With r2SCAN, we obtain for Al substituting for Sn in A15 Mo3Sn [Pm-3n] (1 in 8) a lattice constant a of 5.076 Å, a mean distance from the doped site to its 12 nearest neighbours of 2.782 Å and a change in volume per atom of -1.021 %.
With r2SCAN, we obtain for Se substituting for Sb in Ga4NAs2Sb [I-4] (1 in 4) a lattice constant a of 5.512 Å, a lattice constant c of 10.79 Å, a mean distance from the doped site to its 4 nearest neighbours of 2.553 Å and a change in volume per atom of -0.778 %.
Calculations on HfTiIrAl8 [I4/mmm, no. 139] with r2SCAN yield a volume of 16.4 Å³/atom.
Calculations on an arsenic-on-tin substitution in Hf3Zr3MnSn2 [P-62m, no. 189] (25% As) with HSE12s yield a density of states within about 0.4 eV of the Fermi level of 0.727 states/eV per atom.
With HSE06, we obtain for the (110) surface of CrRh [P4/mmm] (11.1 Å film) a net magnetic moment of 1.75 μB/atom.
Calculations on Mn2TiS4 [C2/m] with HSE06 (remark: doubtful: the run may have ended in a false, metastable or unconverged electronic or spin state) yield a density of states within about 0.2 eV of the Fermi level of 0.250 states/eV per atom, a spin polarisation near the Fermi level of 70.69 % and a largest spin moment on one atom of 3.879 μB.
Calculations on a neutral gallium vacancy (site 2 of 4) in Ga4Al3As7 [Imm2, no. 44] (28-atom cell) with HSE06 yield a calculated widest gap near the Fermi level of 1.371 eV and a calculated gap between filled and empty levels of 0.000 eV.
Calculations on a neutral arsenic vacancy in Y10Ga3As3 [P-62m, no. 189] (32-atom cell, from the pure elements) with r2SCAN+D3(BJ) yield a formation energy of 4.78 eV.
With PBEsol, we obtain for an arsenic-on-tellurium substitution (site 2 of 2) in Ag2ZnSnSTe3 [Cm, no. 8] (1 in 12) a substitution energy of 0.64 eV.
With HISS, we obtain for the (010) facet of Zn2SeTe [Cm, no. 8] (6.2 Å film) (remark: doubtful: it includes the strain energy of another functional's geometry) a surface energy of 0.37 J/m2.
With PBEsol, we obtain for a lutetium-on-strontium substitution (10-fold site) in Sr3V2O8 [R-3m, no. 166] (1 in 6) a substitution energy of 1.10 eV.
With HSE06, we obtain for an antimony-on-selenium substitution (site 4 of 6) in a sheet of PdZrWSe6 (1 in 18) (remark: doubtful: the cell isn't fully relaxed) a work function of 5.48 eV.
Calculations on a neutral iridium vacancy in Ru6IrAg [P4/mmm, no. 123] (32-atom cell, from the pure elements) with r2SCAN yield a formation energy of 3.73 eV.
Calculations on FeIr2Rh [I-4m2, no. 119] with r2SCAN yield a volume of 13.7 Å³/atom.
With HSE06, we obtain for a zinc-on-gallium substitution (13-fold site) in YRuCo2Ga4 [R-3m, no. 166] (1 in 16) a substitution energy of 0.78 eV.
Calculations on the (11-20) facet of PbSnTe2 [R3m, no. 160] (4.4 Å film) with HSE06 yield a calculated band gap of 1.30 eV.